First-principles data

crystal, symmetry, system, method, remark, bulk modulus B0 [GPa]
ordered Ga₁.₅Al₁.₅P₂N, P3m1, -, PBEsol+SOC, -, 103
BiBaS₃, Pm3̄m, -, MACE-MPA-0 (machine-learned potential), -, 50
Cs₂Cd₂PBi, P4mm, -, PET-OMAD-S (machine-learned potential), -, 19
SrCsSb, P6₃/mmc, -, PBEsol, -, 25
InGa2AlSb4, I-4, -, r2SCAN, -, 52
SrPd2CdAl, I-4m2, on the lattice of SrPd2GaAl, r2SCAN, -, 103
SnSr₂O₂S₂, C2/m, -, MACE-MPA-0 (machine-learned potential), -, 54
SnFe₃Se₂, P6₃/mmc, -, LDA, -, 59
Sn₂Ge₅Se₃Te₄, Cm, -, SevenNet-l3i5 (machine-learned potential), -, 31
Zr₅TiN₅, C2/m, -, PET-OMAD-S (machine-learned potential), -, 207
Al₇P₆Sb, Cm, -, PET-OMAD-S (machine-learned potential), -, 77
TaBa₂GeO₆, P4/mmm, -, HSE06, -, 120
BiSr₂I, P4/mmm, keeping the Ca₂BiI lattice, PET-OMat-S (machine-learned potential), -, 45
CoNi5, C2/m, -, MEAM (force field), -, 195
LiRu₂Nb, Fm3̄m, -, PBEsol, -, 200
NiLaO₆Cl, P312, -, HSE06, not the ground state, 149